Computed values

LAK on r2SCAN geometries predicts that an O atom (bonded to 2 In and 1 Ga; 3.76 Å from the defect) at interstitial H (charge +1; as a hydroxyl; nearest metals Ga at 2.3 Å, Ga at 2.3 Å, Zn at 2.5 Å, In at 2.9 Å and In at 3.0 Å) in a-InGaZnO4 at a low density of 5.53 g/cm³ (remark: such values missed their lab check; a learned potential made the glass; includes a lasting rearrangement of the glass) has an electric quadrupole coupling constant C_Q of the O-17 nucleus of 5.05 MHz.

r2SCAN meta-GGA predicts that an O atom (bonded to 3 In; 3.78 Å from the defect) at an O vacancy (charge +2; the missing O was bonded to 2 In and 1 Ga; nearest metals In at 2.0 Å, In at 2.4 Å, Ga at 2.6 Å, Ga at 3.0 Å and Ga at 3.4 Å) in amorphous In-Ga-Zn-O (In:Ga:Zn = 3:2:1) (remark: such values missed their lab check; a learned potential made the glass) has an electric quadrupole coupling constant C_Q of the O-17 nucleus of 4.95 MHz and an electric-field-gradient (EFG) asymmetry η of 0.72.

r2SCAN meta-GGA gives an O atom (bonded to 1 In and 2 Ga; 3.38 Å from the defect) at interstitial H (charge -1; as a hydroxyl; nearest metals In at 2.6 Å, In at 2.6 Å, Zn at 2.7 Å, In at 2.8 Å and In at 2.8 Å) in amorphous In-Ga-Zn-O (In:Ga:Zn = 4:1:1) (remark: such values missed their lab check; a learned potential made the glass; metals trap two of the electrons, and in HSE06 such forms are almost never as stable as charge +1) an electric quadrupole coupling constant C_Q of the O-17 nucleus of 5.11 MHz and an electric-field-gradient (EFG) asymmetry η of 0.62.

HSE06 on r2SCAN geometries gives an O atom (bonded to 2 In and 1 Ga at 1.90 to 2.14 Å) in amorphous indium-gallium oxide (1:1 In:Ga) (pristine structure from quench run 2) (remark: such values missed their lab check; a learned potential made the glass) an electric quadrupole coupling constant C_Q of the O-17 nucleus of 6.33 MHz.

r2SCAN meta-GGA gives an O atom (bonded to 2 Ga and 2 Zn; 3.07 Å from the defect) at an O vacancy (charge 0; the missing O was bonded to 1 Ga and 3 Zn; nearest metals Ga at 1.6 Å, Zn at 1.8 Å, Zn at 2.5 Å, Zn at 2.7 Å and Ga at 3.6 Å) in amorphous gallium-zinc oxide (1:1 Ga:Zn) (remark: such values missed their lab check; a learned potential made the glass) an electric quadrupole coupling constant C_Q of the O-17 nucleus of 3.45 MHz and an electric-field-gradient (EFG) asymmetry η of 0.30.

r2SCAN with semicore states gives an O atom (bonded to 1 Ga and 2 Zn at 1.78 to 1.97 Å) in amorphous In-Ga-Zn oxide (In:Ga:Zn = 1:3:6) (defect-free, quenched sample 2) (remark: such values missed their lab check; a learned potential made the glass) an electric quadrupole coupling constant C_Q of the O-17 nucleus of 4.74 MHz.

HSE06 on r2SCAN geometries gives an O atom (bonded to 1 In and 3 Zn; to 1 In and 2 Zn without the defect; 2.68 Å from the defect) at interstitial H (charge -1; as H on metal; nearest metals Zn at 1.7 Å, In at 1.9 Å, Zn at 2.6 Å, Zn at 2.8 Å and Zn at 3.2 Å) in amorphous indium-zinc oxide (1:3 In:Zn) (remark: such values missed their lab check; a learned potential made the glass; usually not the lowest form at this charge) an electric quadrupole coupling constant C_Q of the O-17 nucleus of -2.06 MHz.

HSE06 on r2SCAN geometries gives an O atom (bonded to 1 Ga and 2 Zn; 3.78 Å from the defect) at interstitial H (charge -1; as a hydroxyl; nearest metals Zn at 2.5 Å, Zn at 2.5 Å, Zn at 2.5 Å, Ga at 3.2 Å and Ga at 3.2 Å) in amorphous In-Ga-Zn oxide (In:Ga:Zn = 1:2:1) (remark: such values missed their lab check; a learned potential made the glass; metals trap two of the electrons, and in HSE06 such forms are almost never as stable as charge +1; includes a lasting rearrangement of the glass) an electric quadrupole coupling constant C_Q of the O-17 nucleus of 3.04 MHz.

r2SCAN with semicore states predicts that an O atom (bonded to 3 Ga at 1.86 to 1.89 Å) in amorphous form of Ga2O3 (pristine structure from quench run 4) (remark: such values missed their lab check; a learned potential made the glass) has an electric quadrupole coupling constant C_Q of the O-17 nucleus of 5.73 MHz.

HSE06 on r2SCAN geometries gives an O atom (bonded to 1 In, 1 Ga and 1 Zn; 3.75 Å from the defect) at an O vacancy (charge +2; the missing O was bonded to 2 In, 1 Ga and 1 Zn; nearest metals In at 2.1 Å, Zn at 2.4 Å, Ga at 2.4 Å, In at 2.7 Å and In at 3.5 Å) in amorphous In-Ga-Zn-O (In:Ga:Zn = 2:1:1) (remark: such values missed their lab check; a learned potential made the glass; the structure isn't a minimum in HSE06) an electric quadrupole coupling constant C_Q of the O-17 nucleus of 5.12 MHz.

HSE06 on r2SCAN geometries predicts that an O atom (bonded to 1 In and 2 Ga; 3.34 Å from the defect) at interstitial H (charge +1; as a hydroxyl; nearest metals Ga at 2.4 Å, Ga at 2.5 Å, In at 2.6 Å, In at 2.9 Å and In at 3.1 Å) in amorphous indium-gallium oxide (1:2 In:Ga) (remark: such values missed their lab check; a learned potential made the glass) has an electric quadrupole coupling constant C_Q of the O-17 nucleus of 5.18 MHz.

HSE06 on r2SCAN geometries predicts that an O atom (bonded to 2 In and 1 Ga at 1.87 to 2.15 Å) in amorphous In-Ga-Zn-O (In:Ga:Zn = 2:2:1) (pristine structure from quench run 8) (remark: such values missed their lab check; a learned potential made the glass) has an electric quadrupole coupling constant C_Q of the O-17 nucleus of 5.19 MHz.

r2SCAN meta-GGA predicts that an O atom (bonded to 3 In and 1 Ga at 1.96 to 2.39 Å) in amorphous indium-gallium oxide (2:1 In:Ga) (pristine structure from quench run 1) (remark: such values missed their lab check; a learned potential made the glass) has an electric quadrupole coupling constant C_Q of the O-17 nucleus of 4.07 MHz and an electric-field-gradient (EFG) asymmetry η of 0.43.

HSE06 on r2SCAN geometries predicts that an O atom (neighbours Ga at 1.87 Å (which has 4 O), Zn at 2.19 Å (4 O), In at 2.31 Å (5 O), In at 2.35 Å (5 O); 2.79 Å from the defect) at an O vacancy (charge +2; the missing O was bonded to 3 In and 1 Zn; nearest metals In at 2.4 Å, In at 2.4 Å, In at 2.4 Å, Zn at 2.9 Å and In at 3.2 Å) in amorphous In-Ga-Zn-O (In:Ga:Zn = 3:1:2) (remark: such values missed their lab check; a learned potential made the glass; the sign means little, as η is near 1) has an electric quadrupole coupling constant C_Q of the O-17 nucleus of 3.96 MHz and an electric-field-gradient (EFG) asymmetry η of 0.98.

r2SCAN meta-GGA gives an O atom (bonded to 2 Ga and 2 Zn; 2.77 Å from the defect) at an O vacancy holding one H (charge -1; as H on metal; the missing O was bonded to 1 In and 2 Ga; nearest metals Ga at 1.8 Å, Ga at 2.0 Å, Ga at 2.8 Å, In at 3.0 Å and Zn at 3.3 Å) in amorphous In-Ga-Zn oxide (In:Ga:Zn = 1:3:2) (remark: such values missed their lab check; a learned potential made the glass; metals trap two of the electrons, and in HSE06 such forms are almost never as stable as charge +1; includes a lasting rearrangement of the glass) an electric quadrupole coupling constant C_Q of the O-17 nucleus of 3.47 MHz and an electric-field-gradient (EFG) asymmetry η of 0.51.

r2SCAN meta-GGA gives an O atom (bonded to 1 In and 2 Ga at 1.85 to 2.19 Å) in amorphous In-Ga-Zn-O (In:Ga:Zn = 4:2:3) (pristine structure from quench run 5) (remark: such values missed their lab check; a learned potential made the glass) an electric quadrupole coupling constant C_Q of the O-17 nucleus of 4.77 MHz and an electric-field-gradient (EFG) asymmetry η of 0.20.